Calculated properties

We ran r²SCAN on Hf_{Zr} (site 1 of 2) in monoclinic C5W3Zr3 in Cm, #8 (11.1% Hf) and found that its lattice constant a is 5.522 Å, its lattice constant b is 9.534 Å, its lattice constant c is 5.550 Å, its mean distance from the doped site to its 5 nearest neighbours is 2.257 Å and its change in volume per atom is -0.325 %.
We ran r²SCAN on Cl substituting for F (next to 1 Mn and 1 Ti) in Ti2MnF9 in P-3m1 (1 in 27) and found that its lattice constant a is 5.477 Å, its lattice constant c is 7.026 Å, its mean distance from the doped site to its 2 nearest neighbours is 2.386 Å and its change in volume per atom is -1.672 %.